Calculations on As on O's site in MgO (Fm-3m) with HSE06 yield a shortest As–Mg bond length, q = +1 of 2.36 Å, an As dopant offset from the lattice site at q = +1 of 0.00 Å, a shortest As–Mg bond length, q = 0 of 2.33 Å and an As dopant offset from the lattice site at q = 0 of 0.01 Å.